Computed values

At the HSE06-D3(BJ)//r2SCAN+rVV10 level, the reaction F* + HfCl4 → Cl* + HfFCl3 on amorphous Al2O3 surface with 7.2 F atoms per nm² (1.11 nm² periodic slab model) (remark: r2SCAN+rVV10 missed its lab check on barriers; a higher saddle may lie on the way; a lower path may exist; includes a rearrangement of the surface; one patch of a glass that a learned potential made; other bonds change too; the saddle may be that of another motion; the slab has a lower form) shows an E_a from the adsorbed state of 0.86 eV.